perovskite SrTiO₃/LaScO₃ (111) superlattice, 1 and 1 cation planes in turn, stress-free, space group Pc, pseudocubic axes a ≤ b ≤ c
functional: DFT-PBEsol
remark: the same calculation in r2SCAN+rVV10 missed its lab check; the cell is polar, so this may be a frozen ferroelectric's response; omits the quantum motion that keeps real SrTiO3 non-polar
frequency of the soft mode polarized along a: 132 cm⁻¹
polar soft-mode frequency ω_SM along b: 161 cm⁻¹
soft phonon frequency for polarization along c: 161 cm⁻¹
soft-mode fraction of the ionic dielectric constant along a: 0.15
ratio of the soft-mode dielectric strength to the ionic permittivity along b: 0.10
soft-mode fraction of the ionic dielectric constant along c: 0.10

NiSi(010) without adsorbates, in the Pnma convention that takes b as the shortest axis, HfCl4 adsorbed on a full inhibitor layer of aniline (bound by aniline → C6H6N* + H*; 2.7 per nm²), less one molecule per cell,, 1.13 nm² cell
functional: transition-state theory on r2SCAN+rVV10
remark: not checked against measurements; the slab has a lower form; with estimated vibrations
Arrhenius activation energy of molecular desorption at 250 °C: 1.31 eV
log10 A (s⁻¹), molecular desorption, 250 °C: 18.0
decadic logarithm of the molecular desorption rate constant in s⁻¹ at 150 °C: 2.4
decadic logarithm of the molecular desorption rate constant in s⁻¹ at 250 °C: 5.4
decadic logarithm of the molecular desorption rate constant in s⁻¹ at 350 °C: 7.4

COH adsorbate on Ru(10-15)
functional: optB88-vdW//rev-vdW-DF2
remark: the same calculation in rev-vdW-DF2 missed its lab check
energy of formation from CH₄(g), H₂O(g) and H₂(g): 1.03 eV

gas-phase dissociative electron attachment e⁻ + ReO2(OMe) → ReO(OMe) + O⁻
functional: r2SCAN-D4//ωB97X-D3(BJ)
remark: not checked against measurements
thermochemical reaction threshold ΔE(0 K): 5.73 eV

VSi2 (space group P6222), interstitial V
functional: DFT-r2SCAN
remark: this method missed its lab check on diffusion in compounds; a lower path may exist
migration barrier in the basal plane: 1.37 eV
activation energy for diffusion in the basal plane (formation + migration), stoichiometric crystal at 300 °C: 7.08 eV
activation energy for basal migration, measured from the lowest-lying metastable configuration on the path: 1.08 eV

amorphous In-Ga-Zn oxide (In:Ga:Zn = 1:3:6), O atom (bonded to 1 Ga and 2 Zn; 3.21 Å from the defect) at an O vacancy holding one H (charge +1; as H on metal; the missing O was bonded to 1 In and 2 Zn; nearest metals Zn at 1.9 Å, In at 2.1 Å, Zn at 2.4 Å, Zn at 3.0 Å and Zn at 3.0 Å)
functional: LAK on r2SCAN geometries
remark: such values missed their lab check; a learned potential made the glass
oxygen-17 quadrupolar coupling C_Q: 5.74 MHz

gaseous MoO(NMe2)2, name: bis(dimethylamido)oxomolybdenum
functional: binary-encounter-Bethe (BEB) theory on Hartree-Fock orbitals with an ωB97M-V threshold
remark: not checked against measurements; Hartree-Fock's electronic state may differ from DFT's
electron-impact total ionization cross section (TICS) at 50 eV: 20.1 Å²
electron-impact total ionization cross section (TICS) at 70 eV: 21.5 Å²
electron-impact total ionization cross section (TICS) at 100 eV: 21.1 Å²
electron-impact total ionization cross section (TICS) at 200 eV: 17.1 Å²
electron-impact total ionization cross section (TICS) at 500 eV: 10.2 Å²
electron-impact total ionization cross section (TICS) at 1000 eV: 6.20 Å²

Si(CH₃)₂(OH)–OSi(OH)₃ + HF·H₃O⁺ (aqueous Si–O cleavage, low-k OSG cluster model), 3 further explicit waters, etchant at 1 mol/L, its parts already together, direct path with no adduct
functional: r2SCAN-D4/SMD//B3LYP-D4
remark: this method missed its lab check; the change with temperature is unreliable; a lower path may exist
log10 of the pseudo-first-order Eyring rate constant per bond in s⁻¹ at 80 °C and 1 mol/L preassociated etchant: 0.5

Si(100)-(2×1), with one F on each dimer atom, etch step (*Si)2(*SiF)SiF + HF(g) → (*Si)2SiF2 + *SiHF (HF breaking the Si-Si dimer bond; biaxially strained by +2%), 1.23 nm² cell
functional: transition-state theory on rev-vdW-DF2//r2SCAN+rVV10
remark: r2SCAN+rVV10 missed its lab check on barriers
log10 of the forward rate per vacant site (s⁻¹) from the gas at a reactant partial pressure of 1 Torr and 25 °C: -14.7
log10 of the forward rate per vacant site (s⁻¹) from the gas at a reactant partial pressure of 1 Torr and 250 °C: -7.0
log10 of the forward rate per vacant site (s⁻¹) from the gas at a reactant partial pressure of 1 Torr and 600 °C: -2.8
common logarithm of the rate coefficient in s⁻¹ for crossing the barrier from the adsorbed state at 25 °C: -9.0
common logarithm of the rate coefficient in s⁻¹ for crossing the barrier from the adsorbed state at 250 °C: 0.2

the gas-phase dissociative electron attachment e⁻ + Mo(NtBu)2Br → Mo(NtBu)2⁻ + Br
functional: PBE0-D3(BJ)//ωB97X-D3(BJ)
remark: not checked against measurements
thermochemical reaction threshold ΔE(0 K): 2.86 eV

I adatom on free-standing monolayer h-BN
functional: r2SCAN+rVV10
remark: such values missed their lab check
(0/1+) level relative to the valence band maximum: -0.90 eV
charge-state transition energy E(+1/0) on the absolute vacuum scale: -6.94 eV
(1-/0) level relative to the valence band maximum: 2.25 eV
charge-state transition energy E(0/-1) on the absolute vacuum scale: -3.79 eV

free pair of neutral copper and lead atoms, lowest electronic state found, relative to the separate atoms
functional: scalar-relativistic ωB97M-V
remark: not checked against measurements; lacks spin-orbit coupling, which matters here
interatomic potential at 1 Å: 199.4 eV
interatomic potential at 1.1 Å: 125.9 eV
interatomic potential at 1.2 Å: 79.15 eV
interatomic potential at 1.3 Å: 49.95 eV
interatomic potential at 1.4 Å: 31.55 eV
interatomic potential at 1.5 Å: 19.82 eV

clean amorphous InGaZnO₄, N atom (bonded to 2 C and Ta, and to Ga of the surface) of intact adsorbed Ta(NMe2)5, coverage 0.86 per nm²
functional: HSE06 ΔSCF on r2SCAN+rVV10 geometries
remark: not checked against measurements; one small patch, and a learned potential made the glass; partly dissociated, with a bond stretched by over 18%; at best metastable, as a reacted form is lower; a bond of the surface opens
core-level N 1s binding-energy shift (relative to N bonded to 2 C and Ta in gaseous Ta(NMe2)5, 1.45, 1.45 and 1.98 Å from its heavy neighbours): 0.94 eV

amorphous SiO2, one H2O molecule, at one cell's bottleneck, in a ring of 8 Si and 8 O atoms, centred 2.16 Å from the nearest atom of the undisturbed glass, closest contact H to O 2.00 Å
functional: rev-vdW-DF2 on r2SCAN+rVV10 geometries
remark: the same calculation in r2SCAN+rVV10 missed its lab check on average over such films; a learned potential made the glass
E_TS − E_gas for permeation (TS: highest point of the easiest path through the glass, gas: free-gas reference state): 0.22 eV
overall diffusion barrier along the optimal minimum-energy path (MEP) through the glass, referenced to the lowest-energy site: 0.66 eV

Si(NHSiH₃)F₂-NHSiH₃ + HF reaction in water (Si–N bond breaking, silicon nitride cluster model), 3 further explicit waters, etchant at 1 mol/L, associative path
functional: r2SCAN-D4/SMD//B3LYP-D4
remark: this method missed its lab check; no saddle was found, so a constrained structure stands in for it
G(TS3, Si-N breaking) − ΣG(isolated reactants) at 25 °C: 1.0 kJ/mol

TaCl₄ + F channel of gas-phase TaFCl₄ dissociation
functional: ωB97M-V//ωB97X-D3(BJ)
remark: not checked against measurements
bond dissociation energy D_0: 5.27 eV

hydrogen interstitial (H_i) in a-In-Ga-Zn-O with In:Ga:Zn = 5:1:6, 162-atom sample no. 5
functional: HISS
remark: a learned potential made the glass; not checked against measurements
(+1/-1) transition level below the conduction band minimum (most stable site for each charge state, hydride only for charge -1): -0.47 eV
CTL (+1/-1) depth from the CBM, most stable site at each charge: -0.29 eV

gas-phase reaction WBr5 + NH3 → WBr4(NH2) + HBr
functional: ωB97M(2)//PBE0-D3(BJ)
remark: not checked against measurements; spin-orbit coupling is treated only roughly; the barrier from the reactants' complex may be much higher
enthalpy of activation at 298 K (one step, relative to separated reactants): 31.5 kJ/mol

electron-induced dipolar dissociation of gaseous SiH(OSiH₃) into H⁻ and Si(OSiH₃)⁺
functional: CCSD(T)//ωB97X-D3(BJ)
remark: not checked against measurements
thermochemical reaction threshold ΔE(0 K): 8.66 eV

the gas-phase dissociative electron attachment e⁻ + CoCl2(PMe3) → CoCl2⁻ + PMe3
functional: r2SCAN-D4//ωB97X-D3(BJ)
remark: not checked against measurements
thermochemical reaction threshold ΔE(0 K): -1.04 eV

(010)-oriented monoclinic HfO₂ between two (001)-oriented TiN electrodes with O added at an areal density of 3.7 nm⁻², O atom (bonded to 1 Nb at 1.94 Å and 2 Hf at 2.05 to 2.24 Å; bonded to the added Nb; 4.3 Å into the monoclinic HfO2(010) from the electrode's outer plane) at Nb on Hf's site (2.9 Å into the monoclinic HfO2(010) from the electrode's outer plane) in a stack
functional: PBEsol ΔSCF on r2SCAN geometries
remark: atoms' shifts narrowly missed their lab check; one small model of the interface
O 1s BE shift vs. the same atom without the defect: 0.00 eV
contribution of initial-state effects to the oxygen 1s XPS shift compared with the same atom without the defect: 0.40 eV
final-state term of ΔE_B(O 1s) relative to the same atom in the defect-free model: -0.40 eV

VHfP (space group Pnma), r2SCAN structure, axes b < a < c
functional: r2SCAN + spin-orbit coupling
ballistic-limit conductance per cross-sectional area, current crossing the (001) plane: 0.325 ×10¹⁵ S/m²
ballistic-limit conductance per cross-sectional area, current crossing the (100) plane: 0.345 ×10¹⁵ S/m²
ballistic-limit conductance per cross-sectional area, current crossing the (010) plane: 0.280 ×10¹⁵ S/m²
ballistic-limit conductance per cross-sectional area, current crossing the (110) plane: 0.294 ×10¹⁵ S/m²
ballistic-limit conductance per cross-sectional area, current crossing the (101) plane: 0.337 ×10¹⁵ S/m²
ballistic-limit conductance per cross-sectional area, current crossing the (011) plane: 0.288 ×10¹⁵ S/m²

HfO₂ with the monoclinic P21/c structure, Ca acceptors on 3.12% of the cation sublattice, O-site vacancies (1.56%) providing charge compensation, clamped to the polar phase's (111) plane at +1% biaxial strain, in its own lowest orientation, one quasi-random Hf31CaO63 cell
functional: r2SCAN+rVV10
volume per cation: 32.90 Å3
half the trace of the in-plane stress tensor (tensile positive): -5.6 GPa

fluorinated bixbyite In2O3(111), with 3.4 F per nm², ligand transfer F* + AlCl(CH3)2 → CH3* + AlFCl(CH3), which hands CH3 to a top In atom (originally bonded to 3 O and 3 F), 1.78 nm² cell
functional: transition-state theory on HSE06-D3(BJ)//r2SCAN+rVV10
remark: r2SCAN+rVV10 missed its lab check on barriers; a higher saddle may lie on the way; the barrier may be largely the molecule's release from another site; the products lie above the transition state
log10 of the unimolecular rate constant in s⁻¹ at 150 °C, adsorbed state to transition state: -8.8
log10 of the unimolecular rate constant in s⁻¹ at 250 °C, adsorbed state to transition state: -4.8
log10 of the unimolecular rate constant in s⁻¹ at 350 °C, adsorbed state to transition state: -2.0